Calculated properties

TaTiN2 in P-6m2 was studied in MACE-MPA-0 (machine-learned potential), where its lowest zone-center optical phonon frequency (negative if imaginary) equals 177.5 cm-1.
WMoN2 in P-3m1 was studied in AM05 (remark: doubtful: it includes the strain energy of another functional's geometry), where its heat of formation equals -0.4 eV per atom.
Cd4Se3Te in P3m1 (+3% uniaxial strain along [0001], other dimensions held) was studied in PET-OMat-S+D3(BJ) (machine-learned potential), where its lowest zone-center optical phonon frequency (negative if imaginary) equals 26.40 cm-1.
Within revPBE, Na8SeS3 in Pm-3m is found to have an electron effective mass of 0.29 m₀.